First-principles data

According to r2SCAN+rVV10, t-phase Hf0.5Zr0.5O2 (space group P42/nmc) with 12.5 cation% Ti (ε_xx = ε_yy = 0% referred to the polar phase's (111) plane, this phase's own lowest-energy orientation, one SQS realization, Hf14Zr14Ti4O64) (remark: the tetragonal cell is distorted, and is tetragonal only on average) has an effective coordination of Ti atoms of 4.8, an average first-shell bond length of Ti of 1.918 Å, an effective coordination of Hf atoms of 6.2, an average first-shell bond length of Hf of 2.113 Å, an effective coordination of Zr atoms of 6.5 and an average first-shell bond length of Zr of 2.141 Å.

At the r2SCAN+rVV10 level, perovskite-type CaTiO3 in which gallium replaces 1 of the titanium atoms and fluorine replaces 1 of the oxygen atoms in 8 formula units (lowest-energy configuration found, zero stress, space group P1) (remark: not checked against measurements) shows a Ti-site ECoN of 5.9, a maximum Ti displacement from the ideal position of 0.17 Å, an average bond length d_av of Ga of 1.963 Å, a length of the shortest bond to any gallium atom of 1.926 Å, a Ga-site ECoN of 5.9 and a maximum Ga displacement from the ideal position of 0.08 Å.